Task: estimate the ωB97X-D3(BJ) result for the bimolecular gas-phase abstraction step SiCl$_3$ + Ta(CH$_3$)$_3$Cl$_2$ → SiCl$_4$ + Ta(CH$_3$)$_3$Cl.
Answer: net atomic charge of Ta in the first product by Hirshfeld partitioning 0.62 e, length of the new silicon–chlorine bond in the second reaction product 2.02 Å, second-product Mayer bond order for the newly created Si–Cl bond 1.25 and q(Si) (Hirshfeld, second product) 0.34 e